Simulation summary

Formula	Symmetry	System	Theory	Result
intermetallic Hf$_{5}$AlSn$_{3}$	P6$_{3}$/mcm, no. 193	partner: MgO(001)	r²SCAN+rVV10	work of adhesion to the MgO(001) surface from r2SCAN with the rVV10 van der Waals correction 0.97 J/m²
Ti$_{8}$Ga$_{4}$N (titanium gallium nitride)	P4/mmm, no. 123	partner: MgO(001)	r²SCAN+rVV10	work of adhesion to the MgO(001) surface from r2SCAN with the rVV10 van der Waals correction 2.44 J/m²
TiWC$_{2}$ (titanium tungsten carbide)	P4/mmm, no. 123	partner: MgO(001)	r²SCAN+rVV10	work of adhesion to the MgO(001) surface from r2SCAN with the rVV10 van der Waals correction 2.12 J/m²
intermetallic TaCo$_{2}$Be	P4/mmm, no. 123	partner: MgO(001), face: (0 0 1)	r²SCAN+rVV10	work of adhesion to the MgO(001) surface from r2SCAN with the rVV10 van der Waals correction 1.44 J/m²
intermetallic La$_{3}$Zn$_{2}$Al$_{3}$	Cmcm, no. 63	-	r²SCAN+rVV10	work of adhesion to the MgO(001) surface from r2SCAN with the rVV10 van der Waals correction 0.57 J/m²; γ$_{int}$ with MgO(001) (r2SCAN+rVV10) 1.61 J/m²; adhesion-to-cohesion ratio for contact with MgO(001) at the r²SCAN-rVV10 level 0.31
TiTa2C	P4/nmm	partner: MgO(001)	r²SCAN+rVV10	work of adhesion to the MgO(001) surface from r2SCAN with the rVV10 van der Waals correction 2.49 J/m²
ScZrTiOs$_{2}$Ir	P4mm, no. 99	partner: MgO(001)	r²SCAN+rVV10	work of adhesion to the MgO(001) surface from r2SCAN with the rVV10 van der Waals correction 1.36 J/m²
Sc$_{6}$Sn$_{2}$N (scandium tin nitride)	Fm$\bar{3}$m, no. 225	partner: MgO(001)	r²SCAN+rVV10	work of adhesion to the MgO(001) surface from r2SCAN with the rVV10 van der Waals correction 1.35 J/m²
Ta4Ga2N	P4/mmm	partner: MgO(001)	r²SCAN+rVV10	work of adhesion to the MgO(001) surface from r2SCAN with the rVV10 van der Waals correction 2.65 J/m²; adhesion-to-cohesion ratio for contact with MgO(001) at the r²SCAN-rVV10 level 0.52
ScTi2C3	I4/mmm	partner: MgO(001)	r²SCAN+rVV10	work of adhesion to the MgO(001) surface from r2SCAN with the rVV10 van der Waals correction 2.26 J/m²
intermetallic Ta$_{2}$W$_{2}$Re	I4/mmm, no. 139	partner: MgO(001)	r²SCAN+rVV10	work of adhesion to the MgO(001) surface from r2SCAN with the rVV10 van der Waals correction 2.43 J/m²
B2 TiCo	-	partner: MgO(001)	r²SCAN+rVV10	work of adhesion to the MgO(001) surface from r2SCAN with the rVV10 van der Waals correction 2.40 J/m²; adhesion-to-cohesion ratio for contact with MgO(001) at the r²SCAN-rVV10 level 0.40
PaTe (protactinium telluride)	Pm$\bar{3}$m, no. 221	partner: MgO(001)	r²SCAN+rVV10	work of adhesion to the MgO(001) surface from r2SCAN with the rVV10 van der Waals correction 0.64 J/m²; adhesion-to-cohesion ratio for contact with MgO(001) at the r²SCAN-rVV10 level 0.33; γ$_{int}$ with MgO(001) (r2SCAN+rVV10) 1.59 J/m²
V2W2Re	I4/mmm	partner: MgO(001)	r²SCAN+rVV10	work of adhesion to the MgO(001) surface from r2SCAN with the rVV10 van der Waals correction 2.59 J/m²
intermetallic V$_{2}$ReCo	P4/mmm, no. 123	-	r²SCAN+rVV10	work of adhesion to the MgO(001) surface from r2SCAN with the rVV10 van der Waals correction 2.61 J/m²; adhesion-to-cohesion ratio for contact with MgO(001) at the r²SCAN-rVV10 level 0.41
intermetallic Ta$_{2}$Be	I4/mcm, no. 140	partner: MgO(001)	r²SCAN+rVV10	work of adhesion to the MgO(001) surface from r2SCAN with the rVV10 van der Waals correction 1.84 J/m²; adhesion-to-cohesion ratio for contact with MgO(001) at the r²SCAN-rVV10 level 0.27